Calculated properties

crystal	space group	case	functional	remark	result
vitreous GeS2	-	one Ne atom, lowest-energy site in one cell, centered 3.13 Å from the nearest atom of the pristine glass, shortest contact Ne–S 3.15 Å	r2SCAN on r2SCAN+rVV10 geometries	not checked against measurements; a learned potential made the glass	solution energy (from the free gas, negative if bound) -0.01 eV
decomposition of Al(CH3)2Cl* to Al(CH3)2* + Cl* on the Al/Co termination of CoAl(110) in the presence of preadsorbed aluminum (14.3 atoms/nm²)	-	periodic surface cell of 0.91 square nanometres	optB88-vdW//rev-vdW-DF2	this method puts whole depositions too far uphill; it may split as it lands; an adsorbed state may be short-lived	reaction energy (each species adsorbed separately) 0.17 eV
interstitial H near the interface of Al2SiO5 on GaN(0001)	-	1.8 Å into the amorphous Al2SiO5 from interface 1, the Ga face, (0001), of GaN against Al2SiO5, bonded to 1 O at charge +1, bonded to 1 Si at charge -1	DFT-HSE06	one site in one model; one charge is only metastable; the H stays a proton, with its electrons on the stack's own atoms; its depth differs with its charge; this method missed its lab check	transition level above valence band of GaN (+1/0) 4.60 eV; transition level below conduction band of GaN (+1/0) -1.39 eV; transition level above valence band of amorphous Al2SiO5 (+1/0) 5.41 eV; transition level below conduction band of amorphous Al2SiO5 (+1/0) 0.31 eV
amorphous In-Ga oxide (In:Ga = 1:2)	-	O atom (bonded to 2 In and 2 Ga; 3.09 Å from the defect) at interstitial H (charge -1; as H on metal; nearest metals Ga at 1.7 Å, Ga at 1.9 Å, In at 3.3 Å, Ga at 3.4 Å and Ga at 3.4 Å)	DFT-r2SCAN	such values missed their lab check; a learned potential made the glass; usually not the lowest form at this charge	quadrupole coupling C_Q of ¹⁷O -3.56 MHz; field-gradient asymmetry η 0.78
NbAl3	I4/mmm	D022 structure, in uniaxial strain normal to (100), lateral lattice held	DFT-r2SCAN	past the first instability in r2SCAN	volume change (at 18% tensile strain) 18.0 %; volume change (at 21% tensile strain) 21.0 %; volume change (at 24% tensile strain) 24.0 %; volume change (at 27% tensile strain) 27.0 %; volume change (at 30% tensile strain) 30.0 %
Ga3AlP4	P-43m	Pt on Al's site, an ordered alloy, in the growth that favours it most, with chemical potentials relative to the elements of -1.29 eV for Pt and -0.95 eV for Al	r2SCAN with HSE06 band edges	the defect may not keep this charge in a larger cell; not checked against measurements	formation energy with Fermi level at valence band top (charge +3) 2.41 eV
V_O–2F complex near the Si4O5N2/Si(001) interface	-	at a depth of 0.6 Å in the Si from interface 2	DFT-HSE06	one site in one model; this method missed its lab check	isotropic Si-29 hyperfine coupling of the atom with the most spin (charge state +1) -173.0 MHz
hydroxylated monoclinic HfO2(001), with 7.6 bridging OH per nm²	-	ordered monolayer of the silanetriol C12H28O3Si (O-H* + R-Si(OH)3 → O-Si(OH)2R* + H2O, R = dodecyl), 3.79 molecules per nm², 1 per cell	r2SCAN+rVV10 on rev-vdW-DF2 geometries	this kind of calculation missed its lab check; such changes were mostly too negative; the silanes aren't cross-linked	change in work function on coating (the step in the vacuum level, with no band bending) -0.48 eV
amorphous multicomponent oxide with In, Ga and Zn cations in a mole ratio of 3:1:2	-	Ga atom (bonded to 5 O; 3.64 Å from the defect) at an O vacancy holding two H (charge 0; as two H on metals; the missing O was bonded to 1 In and 2 Zn; nearest metals Zn at 2.0 Å, In at 2.0 Å, Zn at 2.3 Å, In at 3.2 Å and Ga at 3.5 Å)	DFT-r2SCAN	such values missed their lab check; a learned potential made the glass	quadrupole coupling C_Q of ⁷¹Ga 5.6 MHz; field-gradient asymmetry η 0.63
cubic Al	Fm-3m, #225	vacancy-assisted Bi migration, substituting for Al, as a complex with a vacant Al site	RPBE on r2SCAN geometries	not checked against measurements	migration barrier (in all three dimensions) 0.64 eV; top of the highest hop in which the guest moves (above the lowest guest-vacancy pair) 0.23 eV; solute-vacancy binding energy (positive if they attract) 0.45 eV
Re	P63/mmc	Fe on Re's site	PBEsol on r2SCAN geometries	-	magnetic moment of Fe 0 μB
α-cristobalite SiO2(101) surface with 4.9 single silanol groups per nm²	-	band of the O-H stretch of hydrogen-bonded OH bonded to Si (one mode per cell) at the reacting site after the step O-H* + Ir(EtCp)(cod) → O-Ir(cod)* + EtCpH (cod = 1,5-cyclooctadiene), slab model with a cell area of 1.6 nm²	DFT-PBEsol	such values missed their lab check in r2SCAN+rVV10; another conformer than in r2SCAN+rVV10; the product may have lower forms	harmonic wavenumber 3252 cm-1
alpha-Al2O3	-	Be replacing Al (BeAl), charge +2, spin 3/2, about C3 symmetry, nucleus: Al with 6 O at 1.83 to 2.00 Å, 2.0 Å from the atom with the most spin	DD-PBE0 on HSE06 geometries	the isotropic part lacks core polarization	isotropic ²⁷Al hyperfine coupling a -13.0 MHz; axial ²⁷Al hyperfine coupling b (A∥ = a + 2b) -0.05 MHz
polar orthorhombic Hf0.5Zr0.5O2(111) thin film (space group Pca2_1) with platinum (111) top and bottom electrodes shorted together	-	6 cation planes thick, ordered alloy, fcc Pt strained to fit the film, abrupt single-domain model, polarization counted from cubic fluorite, with 1/2 O removed for each outermost cation at its top interface, polarized away from the top interface	LDA on r2SCAN+rVV10 geometries	not checked against measurements; an electrode reconstructed in the reference capacitor	shift of the top interface's electron barrier from the stoichiometric interface's -0.27 eV
gas-phase reaction CH3CH2NCH2 → C2H4 + CH2NH	-	-	rev-vdW-DF2//PBE0-D3(BJ)	not checked against measurements	reaction enthalpy at 298 K 95.3 kJ/mol
amorphous multicomponent oxide with In, Ga and Zn cations in a mole ratio of 2:1:2	-	O atom (bonded to 2 In and 1 Zn at 1.92 to 2.13 Å), pristine, quenched model 6	LAK on r2SCAN geometries	such values missed their lab check; a learned potential made the glass	quadrupole coupling C_Q of ¹⁷O 2.56 MHz
clean Pt(111)	-	ordered monolayer of the phosphonic acid C10H6F17O3P (R-PO(OH)2 → RPO3* + H2, R = 1H,1H,2H,2H-perfluorodecyl)	rev-vdW-DF2	not checked against measurements; a small difference, which magnifies errors	reaction energy per added molecule (on going from 2.50 to 3.00 per nm², negative if favourable) -0.7 eV; reaction energy per added molecule (on going from 3.00 to 3.75 per nm², negative if favourable) -0.3 eV
the reaction NiCp(NO)(g) + 2 SiH3N(CH3)2(g) → NiSi2(s) + 3/5 CpH(g) + C2H2(g) + 3 HCN(g) + CO(g) + 36/5 H2(g)	-	-	RPBE//rev-vdW-DF2	this method missed its lab check, putting depositions too far uphill	electronic reaction energy 5.94 eV; reaction free energy with each gas at 1 bar (200 °C) -1.62 eV; reaction free energy with each gas at 1 bar (300 °C) -2.91 eV; reaction free energy with each gas at 1 bar (400 °C) -4.22 eV
HfZrO4	Pc, #7	Al-Y pair (AlHf–YZr), polar orthorhombic phase, Hf and Zr in alternate (001) planes, charge -1, spin 1/2, about C1 symmetry, nucleus: Zr with 7 O at 2.00 to 2.31 Å, 3.2 Å from the atom with the most spin	DFT-HSE06	this charge is never the stable one; the isotropic part is numerically unsure by about 3 MHz; the isotropic part lacks core polarization	principal ⁹¹Zr hyperfine value (smallest in size) 1.47 MHz; principal ⁹¹Zr hyperfine value (middle in size) 1.67 MHz; principal ⁹¹Zr hyperfine value (largest in size) 1.73 MHz
tetragonal WSi2	I4/mmm, #139	vacancy-assisted Ir migration, Ir_Si + V_Si start, lowest-energy pair with Ir on the W site, rich limits from the elemental phases or spontaneous vacancy formation, competing phases ignored	optB86b-vdW on r2SCAN geometries	the same calculation in r2SCAN missed its lab check; may not be converged with the cell's size; an upper bound; sensitive to the numerical settings; diffusion in real samples may be far faster	activation energy of diffusion with equilibrium vacancies (W-rich) 1.75 eV; activation energy of diffusion with equilibrium vacancies (Si-rich) 2.21 eV
shorted thin-film capacitor of wurtzite-structured Al0.67Sc0.33N(0001) with Ti-terminated TiN(111) as top and bottom electrodes	-	8 cation planes thick, ordered alloy with zigzag chains of the rarer cation, rock-salt TiN strained to fit the film, abrupt single-domain model, with Hf in place of all the outermost cations at its top interface, polarized toward the top interface	TASK on r2SCAN+rVV10 geometries	not checked against measurements; the electrode is strained by up to 5.6%	shift of the top interface's electron barrier from the stoichiometric interface's -0.91 eV
polar orthorhombic (Pca21) Hf0.5Zr0.5O2 with Sr on 3.12% of the cation sites and compensating vacancies on 1.56% of the O sites	-	(001) epitaxial film, biaxial strain of +2%, alloy modelled by one Zr16Hf15SrO63 SQS, spatially uniform switching where the spacer layers turn polar and the polar layers turn into spacers	r2SCAN+rVV10	this method missed its lab check; the path passes a structure below both polar states; real films switch at far lower fields	intrinsic coercive field from the path's steepest slope (forward) 15.5 MV/cm; intrinsic coercive field from the path's steepest slope (backward) 10.9 MV/cm
clean Ru(0001)	-	C atom (bonded to 2 H, N and C; one of 2 alike) of intact adsorbed HNEt2, at a coverage of 0.99/nm²	PBEsol ΔSCF on r2SCAN+rVV10 geometries	its lab check passed, but had no case like this	core-level C 1s binding energy (from the Fermi level, calibrated to one measured line) 285.50 eV
monoclinic ZrO2	P21/c, #14	Y-H pair (Y(Zr)–H(i)), q = 0	DFT-r2SCAN	-	Bader charge of Zr (one atom 4.1 Å from the defect's centre) 2.65 e; Bader charge of O (one atom 4.7 Å from the defect's centre) -1.35 e; Bader charge of O (one atom 5.1 Å from the defect's centre) -1.35 e